formula; symmetry; theory; result
Al₄Co₃; R3̄m; r²SCAN; DOS at the Fermi level 0.66 per eV per atom
WNi4Ir; F-43m; r²SCAN; "imaginary part of the interband dielectric function at 0.5 eV 106; imaginary part of the interband dielectric function at 0.75 eV 81; imaginary part of the interband dielectric function at 1 eV 57; imaginary part of the interband dielectric function at 1.25 eV 54; imaginary part of the interband dielectric function at 1.5 eV 58; imaginary part of the interband dielectric function at 2 eV 40"
In₃Hg₂CeBr₆; C2/m; r²SCAN+U; volume per atom 36.6 Å³/atom
caesium fluorochromate; Cc; r²SCAN; "Cr quadrupolar coupling magnitude 17.5 MHz; maximum chromium nuclear quadrupole resonance (NQR) frequency 8.76 MHz; electric field gradient Vzz at F 10.2 ×10²¹ V/m²; asymmetry parameter of the electric field gradient at F 0.01"